Calculated properties

BaMgZn2 (space group Pnma) / r²SCAN / magnetic moment per atom: 0.00 μ_B/atom
Ag2InAlSe4 (space group I-4, tetragonal) / r²SCAN+rVV10, harmonic / ω_min at cell-doubling q-points (r2SCAN, negative if imaginary): 21 cm^-1 / frequency of the top phonon branch at Γ at the r2SCAN level, ignoring LO-TO splitting: 353 cm^-1 / lowest Γ-point optical phonon frequency (r2SCAN, negative if imaginary): 20 cm^-1 / first moment of the normalized r2SCAN phonon density of states: 147 cm^-1 / E_ZPE (r2SCAN): 27.4 meV/atom / upper edge divided by lower edge of the lowest-frequency gap in the r2SCAN phonon spectrum (set to 1 without a gap): 1.13
Ag3TiTe4 (space group Cmmm, orthorhombic) / r²SCAN+rVV10 / cell volume per atom: 24.6 A^3/atom
MgCd2Se2S (space group Cmc21) / derived from AMSET without the carriers' screening of phonons (r²SCAN's bands fitted to HSE06's, with spin-orbit coupling), and from the phonons' Boltzmann equation (r²SCAN+rVV10) / maximum p-type thermoelectric figure of merit at 900 K (κ_L scaled from 300 K): 0.388
Ba2UO5 (space group C2/c) / HSE / magnetic moment per atom: 0.00 μ_B/atom
CuPdO2 (space group Pmmm) / r²SCAN / theoretical density: 7.19 g/cm3 / energy relative to the most stable decomposition products: 47 meV/atom / atomization energy per atom: 4.08 eV per atom / D(E_F): 0.28 per eV per atom
Ba2CuTeO6 (space group C2/m) / r²SCAN+U / ΔE_f: -2.10 eV per atom
Sc4V2O9(0001) slab (space group P-3c1, trigonal) / r²SCAN / E_surf: 1.45 J/m2
NdAgO2 (space group R-3m) / r²SCAN / ΔE_f: -2.31 eV per atom
Li2AgAl2 (space group R-3m, rhombohedral), temperature: 300 / PET-OMAD, anharmonic (SCPH), on a structure that the potential relaxed and DFT didn't / static ω_min in the supercell (SCPH, ML potential, T = 300 K): 49 cm^-1 / static frequency of the softest cell-doubling mode at room temperature (SCPH, machine-learned potential): 65 cm^-1 / anharmonicity measure σ including zero-point motion at room temperature from SCPH with a machine-learned potential: 0.24 / vibrational contribution to the free energy at room temperature by SCPH with a machine-learned force field (MLFF): 7.3 meV/atom / dynamical stabilization temperature (SCPH, machine-learned potential): 0.0 K / lattice anharmonicity σ at room temperature (SCPH with a machine-learned force field, zero-point effects omitted): 0.23
TlYTe4 (space group P4/nbm, tetragonal) / r²SCAN / theoretical band-gap energy: 0.27 eV
Cu2InS3 (space group Cc, monoclinic) / r²SCAN+rVV10 / magnetic moment per atom: 0.00 μ_B/atom